First-principles data

Li₃PrSb₂ (P-3m1) by PBEsol → lattice constant a 4.546 Å, lattice constant c 7.238 Å
Mg3BN3 (P63/mmc), Te substituting for Mg (4-fold site), 1 in 18 by B1WC → calculated widest gap near the Fermi level 1.354 eV, calculated gap between filled and empty levels 1.354 eV
LaRhIn (P-62m) by r2SCAN → volume 23 Å³/atom
W₂PdPt₅ (C222) by MACE-MPA-0 (machine-learned potential) → bulk modulus 292 GPa
Cs₂Cd₂SPo₂ (C2/m), (010) surface plane, 4.7 Å thin film by HSE06 → electron affinity 2.5 eV
MgLa2P2 (P4/mbm) by optB86b-vdW → density of states within about 0.2 eV of the Fermi level 0.211 states/eV per atom
NiGaAlO₄ (Imma), neutral O monovacancy (next to 1 Al, 1 Ga and 2 Ni), 28-atom supercell by r2SCAN (remark: not the ground state) → mean outward shift of the defect site's first shell of neighbours -0.099 Å, largest shift of a host atom 0.281 Å
Na₁₆Ba₆N (Im-3m), neutral Ba self-interstitial, 46-atom supercell by PBEsol → density of states within about 0.4 eV of the Fermi level 0.808 states/eV per atom